Computed values

[DFT (PBE)] hexagonal WReS2Te2 (P-6m2, #187): density of states within about 0.2 eV of the Fermi level = 0.384 states/eV per atom
[DFT (PBE)] ZrSnO4 (P-4m2): density = 6.412 g/cm³, mean distance to the nearest neighbour = 2.058 Å, lattice constant a = 3.612 Å, lattice constant c = 5.437 Å, mean distance from the Zr site to its 4 nearest neighbours = 2.053 Å